Simulation summary

1. Sr3Ag4Au2 in C2/m: DFT-r2SCAN mean Bader basin volume (Sr) 19.9 Å³, mean Bader basin volume (Ag) 27.6 Å³, mean Bader basin volume (Au) 32.2 Å³